Simulation summary

IrO3 (R-3c), (11-20) surface, 9.6 Å film | r2SCAN | work function φ: 6.74 eV
CaTaN<sub>2</sub> (R-3m), (11-20) face, 9.4 Å film | r2SCAN | work function φ: 2.34 eV
SnCoGe (F-43m), (110) surface, 18.7 Å film | PBEsol | work function φ: 4.58 eV
Pd<sub>6</sub>Cu<sub>2</sub>Ge (P-62m), (10-10) face, 6.3 Å film | PBEsol | work function φ: 5.00 eV
GdPt<sub>2</sub>Si<sub>2</sub> (P4/nmm), (1 0 0) face, 8.3 Å film | r2SCAN | work function φ: 4.29 eV
Zr<sub>6</sub>Ru<sub>5</sub>Pd (Immm), (0 0 1) face, 13.8 Å film | HISS | work function φ: 4.17 eV
Nb<sub>4</sub>Ir<sub>5</sub>Zn (P4/mmm), (1 0 1) face, 8.5 Å film | r2SCAN+SOC | work function φ: 4.21 eV
Mn<sub>2</sub>FeGa (F-43m), (1 1 0) face, 8.0 Å film | PBEsol (remark: doubtful) | work function φ: 4.87 eV
Nb<sub>4</sub>W<sub>3</sub> (R-3m), (0001) face, 6.5 Å film | HSE06 | work function φ: 4.04 eV
Zr<sub>2</sub>VN<sub>2</sub> (C2/m), (0 0 1) face, 11.0 Å film | PBEsol | work function φ: 3.64 eV
Ti2TaMo3 (P3m1), (11-20) surface, 9.1 Å film | HSE06 | work function φ: 4.73 eV
Ba<sub>2</sub>CaRuO<sub>6</sub> (Fm-3m), (1 1 0) face, 11.7 Å film | PBEsol (remark: not the ground state) | work function φ: 4.03 eV
HfTaSi, (100) thin film, about 11 Å thick (on the ordered crystal's own axes), with Zr for the outermost Ta | BEEF-vdW | work function φ: 3.99 eV
(1 0 0)-oriented tetragonal TmCo2B2C surface (I4/mmm), 3.5 Å thick layer | PBEsol | work function φ: 4.13 eV
Ca2Pt2Cd (Immm), (010) surface, 5.8 Å film | BEEF-vdW | work function φ: 3.90 eV
SrPtCuAs<sub>2</sub> (P4/nmm), (1 0 0) face, 8.7 Å film | r2SCAN+SOC | work function φ: 3.93 eV
Hf<sub>3</sub>PTe<sub>3</sub> (P2<sub>1</sub>/m), (0 1 0) face, 5.7 Å film | vdW-DF-cx | work function φ: 4.38 eV
Sr<sub>2</sub>CaIr (Pnma), (0 1 0) face, 4.8 Å film | optB88-vdW | work function φ: 2.54 eV
Sr<sub>2</sub>AlO<sub>4</sub> (I4/mmm), (0 0 1) face, 6.2 Å film | PBEsol | work function φ: 4.18 eV
SrZn<sub>2</sub>Al<sub>5</sub> (Immm), (0 1 0) face, 18.3 Å film | r2SCAN | work function φ: 4.04 eV
VW<sub>2</sub>GeSi<sub>5</sub> (I4mm), (1 1 0) face, 4.5 Å film | r2SCAN+SOC | work function φ: 4.48 eV
Hf<sub>2</sub>Ge (I4/mcm), (1 0 1) face, 10.2 Å film | PBEsol | work function φ: 3.60 eV
TiRh<sub>6</sub>Al<sub>5</sub> (Cmmm), (0 1 0) face, 12.6 Å film | LDA | work function φ: 5.15 eV
Ru2Co2CuAl5 (P4/mmm), (110) surface, 4.2 Å film | HSE06 (remark: doubtful) | work function φ: 4.63 eV
Ga<sub>2</sub>Sn<sub>2</sub>Bi (P4/mbm), (1 0 0) face, 12.8 Å film | MS1 | work function φ: 4.00 eV
Ca<sub>3</sub>IrSn<sub>3</sub> (C2/m), (1 1 0) face, 8.4 Å film | vdW-DF2 | work function φ: 2.95 eV
Y3Ir2NiAl3 (P-62m), (10-10) surface, 17.9 Å film | r2SCAN | work function φ: 3.07 eV
KAu<sub>3</sub>Sn<sub>3</sub> (Pmmn), (1 0 0) face, 11.6 Å film | HSE12s | work function φ: 3.90 eV
SrMnSb<sub>2</sub> (P4/nmm), (1 0 0) face, 8.7 Å film | PBEsol (remark: not the ground state) | work function φ: 3.53 eV
Ru<sub>2</sub>Ni (Cmcm), (0 0 1) face, 6.3 Å film | HSE06 | work function φ: 5.15 eV
BaLa<sub>2</sub>O<sub>2</sub> (I4/mmm), (1 0 1) face, 12.2 Å film | AM05 | work function φ: 0.63 eV
PbCdSnTe<sub>3</sub> (Imm2), (0 1 0) face, 6.3 Å film | PBEsol | work function φ: 4.21 eV